Calculated properties

Formula & Space group & System & Method & Remark & Ionization energy [eV] & experimental value \\
\hline
(010) Cs$_{2}$Se surface & Fdd2, no. 43 & d$_{slab}$ = 9.6 Å & DFT (r2SCAN) & - & 2.67 & - \\
K2PdS2 & Cmc21 & (010) surface, 22.9 Å film & DFT (r2SCAN) & - & 3.23 & - \\
(001) MgY$_{2}$F$_{8}$ surface & C2/m, no. 12 & d$_{slab}$ = 4.3 Å & DFT-PBEsol & - & 9.36 & - \\
SrVZnF6 & P312 & (11-20) surface, 10.8 Å film & DFT (r2SCAN) & - & 3.73 & - \\
(010) Sc$_{3}$Ga$_{2}$N$_{5}$ surface & Immm, no. 71 & d$_{slab}$ = 8.9 Å & MS-PBEl & - & 3.94 & - \\
(100) Cu$_{2}$GeSSe$_{2}$ surface & Cmc2$_{1}$, no. 36 & d$_{slab}$ = 5.8 Å & vdW-DF2 & - & 5.44 & - \\
Rb2Te5 & C2/m & (110) surface, 20.2 Å film & sX-LDA & - & 3.92 & - \\
(010) In$_{2}$Al$_{2}$PSb$_{3}$ surface & Cm, no. 8 & d$_{slab}$ = 4.4 Å & HSEsol & - & 5.57 & - \\
LiCaAs & Pnma & (001) surface, 15.7 Å film & DFT-PBEsol & - & 2.63 & - \\
(11$\bar{2}$0) SnGe$_{4}$S$_{2}$Se$_{3}$ surface & R3m, no. 160 & d$_{slab}$ = 3.9 Å & DFT (LDA) & - & 5.09 & - \\
YInO3 & Pnma & (001) surface, 10.9 Å film & DFT (LDA) & - & 6.03 & - \\
AgNiO$_{2}$ & - & (100)-cut slab, thickness ≈ 10 Å, indices referred to the ordered cell & DFT (r2SCAN) & doubtful & 5.40 & - \\
(010) Ga$_{3}$PAs$_{2}$ surface & Cc, no. 9 & d$_{slab}$ = 5.9 Å & DFT-PBEsol & - & 5.07 & - \\
RhSbSe$_{4}$ & - & 2D sheet & HISS & - & 6.51 & - \\
(100) SrZnAsF surface & P4/nmm, no. 129 & d$_{slab}$ = 8.1 Å & DFT-PBEsol & - & 3.65 & - \\
MgCd$_{4}$Se$_{5}$ & - & (010)-cut slab, t$_{film}$ ≈ 9 Å, surface ∥ parent {110}_cubic, outermost Se → S & DFT-PBEsol & - & 5.95 & - \\
(010) InGaAsSb surface & Cm, no. 8 & d$_{slab}$ = 10.8 Å & DFT (LDA) & - & 4.84 & - \\
(10$\bar{1}$0) Cd$_{3}$S$_{2}$Se surface & P6$_{3}$mc, no. 186 & d$_{slab}$ = 7.3 Å & DFT (r2SCAN) & - & 6.00 & - \\
Na3SbCo2O6 & C2/m & (010) surface, 13.6 Å film & hybrid DFT (HSE06) & - & 4.87 & - \\
(010) CdZn$_{2}$S$_{3}$ surface & Cc, no. 9 & d$_{slab}$ = 11.7 Å & DFT-PBEsol & - & 5.97 & - \\
SrGeF6 & Fm-3m & (110) surface, 11.9 Å film & HISS & - & 10.69 & - \\
(001) GaSb surface & P4$_{2}$/mnm, no. 136 & d$_{slab}$ = 8.7 Å & vdW-DF2 & - & 5.09 & GaSb (F-43m): ionisation energy = 4.91 eV \\
(100) Ag$_{2}$HgSiSe$_{4}$ surface & I$\bar{4}$2m, no. 121 & d$_{slab}$ = 5.8 Å & DFT-PBEsol & - & 5.64 & - \\
TiO$_{2}$ & - & (001)-cut slab, thickness ≈ 7 Å & DFT (LDA) & - & 6.01 & - \\
(100) Ga$_{5}$N$_{2}$P$_{3}$ surface & Imm2, no. 44 & d$_{slab}$ = 5.4 Å & DFT (r2SCAN) & - & 5.38 & - \\
AuInTe2 & - & sheet & hybrid DFT (HSE06) & - & 6.19 & - \\
TeS2 & C2 & sheet, 2 layers & r2SCAN+D4 & - & 5.82 & - \\
(100) wurtzite-derived Mg$_{2}$SbN$_{3}$ surface & - & d$_{slab}$ = 15.4 Å & HSE12 & - & 5.81 & - \\
cotunnite-type MnF2 & Pnma & (001) surface, 6.9 Å film & DFT-PBEsol & not the ground state & 5.47 & - \\
(100) SrS$_{3}$ surface & Aea2, no. 41 & d$_{slab}$ = 6.7 Å & rSCAN & - & 4.93 & - \\
(11$\bar{2}$0) MgCd$_{2}$ZnS$_{4}$ surface & R3m, no. 160 & d$_{slab}$ = 8.0 Å & hybrid DFT (HSE06) & - & 6.76 & - \\
(110) NaPoSe$_{2}$ surface & I4$_{1}$/amd, no. 141 & d$_{slab}$ = 8.4 Å & r2SCAN+SOC & - & 4.38 & - \\